DFT results

r2SCAN on HSE06 geometries gives the Zn–Zn complex (Zn_Al–Zn_Al) in wurtzite aluminium nitride (No. 186) (charge -1, spin 1/2, about Cs symmetry, nucleus: N with 3 Al at 1.85 to 1.87 Å and 1 Zn at 2.04 Å, 3.12 Å from the atom with the most spin) (remark: in a test radical the isotropic part was over 25% off the all-electron value) an isotropic ¹⁴N hyperfine coupling a of 11.3 MHz and an axial ¹⁴N hyperfine coupling b (A∥ = a + 2b) of 6.89 MHz. transition-state theory on rev-vdW-DF2 with r2SCAN+rVV10's prefactor predicts that an isolated lead atom adsorbed on the graphene basal plane (remark: the same calculation in r2SCAN+rVV10 missed its lab check on barriers; only a scale, as the barrier is under 3 kT) has a rate per path of hopping in the easiest direction (25 °C) of 2.3e+11 s⁻¹, a rate per path of hopping in the easiest direction (100 °C) of 2.4e+11 s⁻¹, a rate per path of hopping in the easiest direction (250 °C) of 2.5e+11 s⁻¹ and a rate per path of hopping in the easiest direction (400 °C) of 2.6e+11 s⁻¹. rev-vdW-DF2 predicts that the reaction H2* → 2 H* on Si-terminated tetragonal WSi2(112) precovered with 7.2 F per nm² (1.24 nm² cell) (remark: the surface itself rearranges; may include a further rebuilding of the surface) has a H-H distance in the transition state (breaking bond) of 0.91 Å, a magnitude of the transition state's imaginary frequency (rigid slab) of 582 cm-1, a net Bader charge on the adsorbate in the transition state of -0.24 e and a zero-point correction to the forward barrier of -0.01 eV. PBEsol predicts that the Cl–N complex (Cl_Se–N_Se) in 2H-tungsten(IV) selenide (No. 194) (2H polytype, at the measured lattice, charge 0, C3v symmetry) has a mean distance from N to 3 W neighbours (for the defect's N) of 1.994 Å and a mean distance from Cl to 3 W neighbours (for the defect's Cl) of 2.528 Å. r2SCAN+rVV10 predicts that polar orthorhombic (Pca21) Hf0.5Zr0.5O2 (clamped to the polar phase's (101) plane at +3% biaxial strain, in its own lowest orientation, one quasi-random Hf16Zr16O64 cell) (remark: not checked against measurements) has a shortest edge of the pseudocubic cell of 5.074 Å, a middle edge of the pseudocubic cell of 5.191 Å and a longest edge of the pseudocubic cell of 5.272 Å. ωB97M-V/SMD//B3LYP-D4 with no outer waters predicts that [Ce(C2H5O7P2)(OH)(H2O)4](aq) (dodecahedral, singlet, ligand bound by 3 phosphoryl O, protonated at alcohol O and phosphoryl O; ligand, in any protonation state: 1-hydroxyethane-1,1-diphosphonate) has a HOMO energy of -9.496 eV, a LUMO energy (may be a diffuse state) of -1.501 eV, a continuum solvation energy of -360.3 kJ/mol and a dipole moment of 28.10 D. DD-r2SCAN gives a Ni atom occupying a Zn lattice site (Ni_Zn) in cubic zinc monosulfide (net spin 2 μB at charge 0 and 1 μB at charge -1) (remark: such values missed their lab check) a relaxation energy (charge 0, from the geometry of charge -1) of 0.26 eV, a Huang Rhys factor (charge 0, from the geometry of charge -1) of 11, an effective phonon energy (charge 0, along the 0/-1 configuration coordinate) of 20 meV, a relaxation energy (charge -1, from the geometry of charge 0) of 0.26 eV, a Huang Rhys factor (charge -1, from the geometry of charge 0) of 10 and an effective phonon energy (charge -1, along the 0/-1 configuration coordinate) of 20 meV. r²SCAN gives a Zn atom (with a share of the trapped electrons; neighbours O at 1.96 and 2.06 Å; nearest metal Zn at 2.51 Å; 1.87 Å from the defect) at an O vacancy with one H 2.1 Å away (charge -1; as H on metal; the missing O was bonded to 1 In and 3 Zn; the metals nearest to the vacant site are Zn at 1.6 Å, Zn at 1.9 Å, In at 2.0 Å, Zn at 2.7 Å and Zn at 3.3 Å) in amorphous In-Ga-Zn oxide (In:Ga:Zn = 3:1:1) (remark: not checked against measurements; a learned potential made the glass; it may ionize in a larger cell; metals trap two of the electrons, and in HSE06 such forms are almost never as stable as charge +1; without the cell's charged background, about 0.2 eV higher per unit of positive charge; with the core hole its sign may differ) an initial-state Zn 1s binding-energy shift (relative to its element's mean in the defect-free film) of 1.09 eV and an initial-state Zn 1s binding-energy shift (relative to the same atom without the defect) of 0.99 eV. optB88-vdW on rev-vdW-DF2 geometries predicts that an ordered monolayer of the phosphonic acid C6H6F9O3P (R-PO(OH)2 → RPO3H* + ½ H2, R = 1H,1H,2H,2H-perfluorohexyl) on pristine Ru(0001) (2.65 molecules per nm², 1 per cell) (remark: not checked against measurements) has a reaction energy per molecule (from the uncoated surface and the gas, negative if favourable) of -2.51 eV. optB88-vdW//rev-vdW-DF2 predicts that the reaction Ir(acac)3* + H* → Ir(acac)2* + Hacac* on Ir(211) precovered with 5.5 H per nm² (1.82 nm² cell, Hacac: acetylacetone (enol), acac: acetylacetonate) (remark: the same calculation in rev-vdW-DF2 missed its lab check on clean surfaces' barriers; the barrier may be too high, as the path starts above the reactants' lowest state; the path may rise further; only an estimate, as no saddle converged) has an activation barrier from the separately adsorbed reactants of 2.28 eV. r²SCAN predicts that Pd on Al's site in InAl3As4 (P-43m) (an ordered alloy) has a distance from the Pd atom to its nearest neighbour, As (charge +1) of 2.45 Å, a displacement of the Pd atom from the lattice site (charge +1) of 0.08 Å, a distance from the Pd atom to its nearest neighbour, As (charge 0) of 2.45 Å, a displacement of the Pd atom from the lattice site (charge 0) of 0.15 Å, a distance from the Pd atom to its nearest neighbour, As (charge -2) of 2.47 Å and a displacement of the Pd atom from the lattice site (charge -2) of 0.05 Å. RPBE ΔSCF on r2SCAN+rVV10 geometries predicts that a Si atom (in Br2Si; bonded to 2 Br, and to 2 Si and 2 Ti of the surface) of reacted SiBr4 (split into Br2Si (on Si and Ti) and 2 × Br (on Ti)) on clean C54-TiSi2(001) (coverage 0.64 per nm²) (remark: its lab check passed, but had no case like this; the thin slab distorts; the surface is metastable, as it has a lower form; other products may be lower) has a core-level Si 2p3/2 binding energy (from the Fermi level, calibrated to one measured line) of 100.13 eV and a core-level Si 2p3/2 binding-energy shift (relative to the substrate's own line) of 1.05 eV.